Simulation summary

Q: What does r2SCAN+rVV10 give for the etch reaction 1/2 Cu2O(s) + HCl(g) + 2 NH3(g) → CuCl(NH3)2(g) + 0.5 H2O(g) of bulk Cu2O [Pn-3m]?
A: The energy change of the overall reaction per etched atom is -0.42 eV.

Q: What does RPBE//r2SCAN+rVV10 give for the etch reaction W(s) + 6 CO(g) → W(CO)6(g) of solid W [Im-3m] (remark: not checked against measurements)?
A: The energy change of the overall reaction per etched atom is -4.41 eV.

Q: What does rev-vdW-DF2//r2SCAN+rVV10 give for the etch reaction AlF3(s) + CF3COOH(g) → AlF2(CF3COO)(g) + HF(g) of bulk AlF3 [R-3c] (remark: only r2SCAN+rVV10 has a lab check's verdict)?
A: The energy change of the overall reaction per etched atom is 2.68 eV.

Task: estimate the HSE06-D3(BJ)//r2SCAN+rVV10 result for the reaction Sc* + 3 F* + 2 SiI4(g) → Sc vacancy + ScFI2(g) + 2 SiFI3(g) at a top Sc atom (originally bonded to 5 F) on ScF3(100) at its fivefold site (1.62 nm² cell) (remark: r2SCAN+rVV10 missed its lab check on which materials etch; includes a rearrangement of the surface; the vacancy's form may be peculiar to r2SCAN+rVV10).
Answer: energy change of the overall reaction per etched atom 5.30 eV

Task: estimate the HSE06-D3(BJ)//r2SCAN+rVV10 result for the reaction Ge* + 4 HCOOH(g) → Ge vacancy holding 4 H + Ge(HCOO)4(g) at a top Ge atom (originally bonded to 5 O) on bare rutile-phase GeO2(110) slab (1.43 nm² cell) (remark: r2SCAN+rVV10 missed its lab check on which materials etch; sensitive to the slab's thickness).
Answer: energy change of the overall reaction per etched atom -0.99 eV

Q: What does rev-vdW-DF2//r2SCAN+rVV10 give for the etch reaction Ni(s) + 2 CH3COOH(g) → Ni(CH3COO)2(g) + H2(g) of solid Ni [Fm-3m] (remark: only r2SCAN+rVV10 has a lab check's verdict; a structure isn't fully relaxed; another spin state is close in energy)?
A: The energy change of the overall reaction per etched atom is 1.37 eV.

Task: estimate the HSE06-D3(BJ)//r2SCAN+rVV10 result for the reaction Hf* + 4 F* + 3 CH3OH(g) → HfF(OCH3)3(g) + 3 HF(g) at the added Hf atom (originally bonded to 6 F) on HfF4(100) surface with one added formula unit of HfF4 (1.52 nm² cell) (remark: r2SCAN+rVV10 missed its lab check on which materials etch).
Answer: energy change of the overall reaction per etched atom 2.87 eV

Task: estimate the r2SCAN+rVV10 result for the reaction Hf* + 4 F* + 2 CH3OH(g) → Hf vacancy + HfF2(OCH3)2(g) + 2 HF(g) at a top Hf atom (originally bonded to 6 F; already out on the surface, 6.3 Å from its lattice site) on fluorinated monoclinic HfO2(-111), with 18.3 F per nm² (in a rebuilt form of the surface, 1.31 nm² cell) (remark: this method missed its lab check on which materials etch; the surface has many rebuilt forms, and lower ones may exist; the surface is metastable, as it has a lower form).
Answer: energy change of the overall reaction per etched atom 3.40 eV

Q: What does rev-vdW-DF2//r2SCAN+rVV10 give for the reaction Sn* + 4 F* + NH3(g) → Sn vacancy + SnF3(NH2)(g) + HF(g) at a top Sn atom (originally bonded to 5 O and 1 F) on fluorinated rutile SnO2(110), with 9.3 F per nm² (1.29 nm² cell) (remark: r2SCAN+rVV10 missed its lab check on which materials etch; sensitive to the slab's thickness)?
A: The energy change of the overall reaction per etched atom is 4.96 eV.

Task: estimate the r2SCAN+rVV10 result for the reaction Hf* + 4 F* + NH3(g) → Hf vacancy + HfF4(NH3)(g) at a top Hf atom (originally bonded to 6 F) on amorphous-phase HfOF2 (1.39 nm² cell) (remark: not checked against measurements; one site of one small amorphous model).
Answer: energy change of the overall reaction per etched atom 1.83 eV

Q: What does ωB97M-V//r2SCAN+rVV10 give for the reaction Zr* + 4 F* + en(g) → Zr vacancy + ZrF4(en)(g) (en = ethylenediamine) at a top Zr atom (originally bonded to 6 F) on β-ZrF4(100) (1.54 nm² cell) (remark: not checked against measurements)?
A: The energy change of the overall reaction per etched atom is 1.59 eV.

Q: What does rev-vdW-DF2//r2SCAN+rVV10 give for the reaction Al* + 3 F* + 3 H(Me2amd)(g) → Al vacancy + Al(Me2amd)3(g) + 3 HF(g) (Me2amd = N,N'-dimethylacetamidinate) at a top Al atom (originally bonded to 3 F and 3 O) on fluorinated α-Al2O3(0001) with 10.2×10¹⁴ F/cm² (in a rebuilt form of the surface, 1.37 nm² cell) (remark: r2SCAN+rVV10 missed its lab check on which materials etch; the surface has many rebuilt forms, and lower ones may exist)?
A: The energy change of the overall reaction per etched atom is 5.00 eV.

Q: What does ωB97M-V//r2SCAN+rVV10 give for the etch reaction ZnF2(s) + 2 iPrOH(g) → Zn(OiPr)2(g) + 2 HF(g) of ZnF2 (bulk) [P42/mnm] (remark: only r2SCAN+rVV10 has a lab check's verdict)?
A: The energy change of the overall reaction per etched atom is 3.40 eV.

Q: What does ωB97M-V//r2SCAN+rVV10 give for the reaction Pb* + 2 F* + HNMe2(g) → Pb vacancy + PbF(NMe2)(g) + HF(g) at a top Pb atom (originally bonded to 7 F) on β-PbF2 (111) surface (1.35 nm² cell) (remark: r2SCAN+rVV10 missed its lab check on which materials etch; may include a rearrangement of the surface; the vacancy's form may be peculiar to r2SCAN+rVV10)?
A: The energy change of the overall reaction per etched atom is 3.64 eV.

Task: estimate the ωB97M-V//r2SCAN+rVV10 result for the etch reaction MnCl2(s) + CH3COOH(g) → MnCl(CH3COO)(g) + HCl(g) of MnCl2 (bulk) [R-3m] (remark: only r2SCAN+rVV10 has a lab check's verdict).
Answer: energy change of the overall reaction per etched atom 2.59 eV

Task: estimate the ωB97M-V//r2SCAN+rVV10 result for the reaction Ca* + 2 F* + 2 SiI4(g) → Ca vacancy + CaI2(g) + 2 SiFI3(g) at a top Ca atom (originally bonded to 7 F) on CaF2(111) surface (1.52 nm² cell) (remark: r2SCAN+rVV10 missed its lab check on which materials etch).
Answer: energy change of the overall reaction per etched atom 4.82 eV